r2SCAN predicts that a (010) slab of In3 Ni2 Rh1 in Cmmm (ISPIN = 1) has a surface energy γ of 1.27 J/m2.
r2SCAN+rVV10 gives Hf3 P4 in Amm2 an atomic volume of 17.5 Å³/atom.
r2SCAN gives Ir1 O5 P2 in P-1 a formation enthalpy of -1.72 eV/atom.
HSE06 predicts that Cl4 F5 Rb1 in I4/m has a theoretical smallest valence-to-conduction band separation at the same k-point of 4.21 eV.